| Crystal | Space group | System | Theory | Result |
|---|---|---|---|---|
| aluminum | No. 225 | O–O interstitial–interstitial complex, 108-site supercell, pair separation 2.68 Å, 1 common host neighbor, each O coordinated by 4 Al | r2SCAN | change in the relaxation volume on pairing -0.6 Å³; largest displacement of a host atom 0.27 Å; Bader charge of O -1.85 e; shortest O-Al distance 1.84 Å |
| copper | No. 225 | Ag_Cu-N_i pair, 108-site cell, d<sub>pair</sub> = 3.06 Å, 3 host neighbors in common, CN(N–Cu) = 6 | r2SCAN | change in the relaxation volume on pairing -0.6 Å³; largest displacement of a host atom 0.17 Å; Bader charge of Ag -0.14 e; shortest Ag-Cu distance 2.59 Å; displacement of Ag off the lattice site 0.01 Å; Bader charge of N -1.20 e |